compound; space group; method; cell volume per atom [Å^3/atom]
Co5Pt; P-62m, hexagonal; PBE; 12
B2C3Cr2V3; Cmmm, orthorhombic; r2SCAN; 9
O6ReSr2Tc; R-3, rhombohedral; r2SCAN; 12
Ca(OH)2·3H2O; P1, triclinic; r²SCAN+D3; 8
Ra2CdWO6; I-42m; r²SCANh; 19
F4FeLi; P-1, triclinic; r²SCAN+U; 11
As2BaCuMn; P42/mmc, tetragonal; r2SCAN; 22
AgBr6IrRb2; Fm-3m, cubic; HSEsol; 29